Q: What does HISS + one-dimensional multiphonon theory with HSE06 coupling give for the (Pt_{Si}–S_{Si}) defect complex in Si (net magnetization 1 μB (q = +1), 2 μB (q = 0)) (remark: the spin is unsure; from an extrapolated curve; other routes probably dominate; such values missed their lab check badly, and real capture can be far faster)?
A: The direct multiphonon capture cross-section at 300 K (electron capture at charge +1) is 1e-18 cm² and the direct multiphonon capture cross-section at 300 K (hole capture at charge 0) is 2.3e-24 cm².

Task: estimate the r²SCAN result for vacancy-compensated Gd-doped HfO2 (monoclinic, P21/c) with 6.25% Gd on cation sites and 1.56% vacancies on O sites (in-plane lattice fixed to the polar phase's (001) plane at -3% biaxial strain, most stable orientation of this phase, one Hf30Gd2O63 special quasirandom structure) (remark: not checked against measurements).
Answer: energy relative to the polar Pca21 film -29.3 meV per formula unit

Task: estimate the LAK with a full core hole on r²SCAN geometries result for an O atom (neighbours Ga at 1.96 Å (which has 5 O), In at 2.02 Å (5 O), In at 2.09 Å (6 O)) in amorphous In-Ga-Zn oxide (In:Ga:Zn = 3:2:1) (defect-free, quenched sample 1, 1 eV broadening, energy scale calibrated to ZnO's measured peak) (remark: not checked against measurements; a learned potential made the glass).
Answer: peak cross-section of the O K-edge absorption (1st of 3 peaks) 0.70 Mb, peak cross-section of the O K-edge absorption (2nd of 3 peaks) 0.72 Mb and peak cross-section of the O K-edge absorption (3rd of 3 peaks) 0.79 Mb

Task: estimate the r²SCAN+rVV10 result for NF3 adsorbed on the clean GaN(10-10) surface (undissociated, 1.01 molecules/nm²) (remark: at best metastable, as a reacted form is lower in r2SCAN+rVV10).
Answer: deformation energy of the surface 0.01 eV, deformation energy of the adsorbate 0.02 eV, interaction energy of the deformed adsorbate and surface -0.44 eV, nonlocal dispersion term of the adsorption energy -0.19 eV, zero-point energy change on adsorption 0.03 eV and highest harmonic wavenumber of the adsorbate 1066 cm-1

Q: What does r²SCAN+rVV10 give for a C atom (bonded to H, 2 C and Ru; one of 4 alike) of intact adsorbed tricarbonyl(1,3-cyclohexadiene)ruthenium on hydroxylated monoclinic ZrO2(-111), with 4.5 bridging OH per nm² (coverage 0.75 per nm²)?
A: The bond length C-H is 1.09 Å, the shortest bond length C-C is 1.43 Å, the longest bond length C-C is 1.51 Å, the bond length C-Ru is 2.24 Å and the height above the adsorbate-free surface's top heavy atom is 3.9 Å.

Q: What does HISS give for Nb_Hf near the a-HfO2/a-SiO2 interface (0.2 Å deep in the a-HfO2 layer measured from interface 2, bonded to 7 O) (remark: one site in one model; not converged with the cell's size; the same calculation in HSE06 missed its lab check)?
A: The transition level above valence band of amorphous HfO2 (0/-1) is 4.75 eV.

Q: What does HSE06 give for an O vacancy near the interface of HfO2/SiO2 on Si(110) (1.2 Å into the amorphous SiO2 from interface 1, the upper (110) face of Si against SiO2, at a site bonded to 2 Si, Fermi level at the VBM of Si, against O2 molecules) (remark: one site in one model; not checked against measurements)?
A: The formation energy (charge +2) is 5.91 eV and the formation energy (charge -1) is 6.66 eV.

Q: What does ωB97M-V/SMD//B3LYP-D4 give for the aqueous Ge–O bond-breaking reaction between H2O and Ge(OH)3-OSiH3 (a molecular model of the oxide of SiGe) (1 further explicit water, in pure water, associative path) (remark: this method missed its lab check)?
A: The gas-phase electronic part of the Gibbs energy barrier at 25 °C is 20.3 kJ/mol, the continuum solvation part of the Gibbs energy barrier at 25 °C is 3.1 kJ/mol, the zero-point part of the Gibbs energy barrier at 25 °C is 7.6 kJ/mol, the thermal enthalpy part of the Gibbs energy barrier at 25 °C is -8.0 kJ/mol and the entropic (-TΔS) part of the Gibbs energy barrier at 25 °C is 56.0 kJ/mol.